{"compound": "Al-doped monoclinic ZrO₂ (P21/c) with Al on 12.5% of cation sites and charge-compensating vacancies on 3.12% of O sites", "system": "in-plane lattice fixed to the polar phase's (001) plane at +2% biaxial strain, most stable orientation of this phase, one Zr₂₈Al₄O₆₂ special quasirandom structure", "method": "r2SCAN+rVV10", "average dynamical charge of Al, Born (transverse) [e]": 3.43, "average dynamical charge of Zr, Born (transverse) [e]": 5.18, "average dynamical charge of O, Born (transverse) [e]": -2.56}